Computed values

At the r2SCAN+rVV10 level, Ba₂Ag₂ThSe₅ in C2/m (at 300 K) shows a frequency below which heat is carried in 100 nm grains (50%) of 33 cm-1 and a frequency below which heat is carried in 100 nm grains (90%) of 81 cm-1.
At the r2SCAN and r2SCAN+rVV10 level, CuGaI4 in I-4 shows a largest Pockels coefficient of 6.65 pm/V, a largest n3r of 72.0 pm/V and a largest n3r over the permittivity along the field of 12.0 pm/V.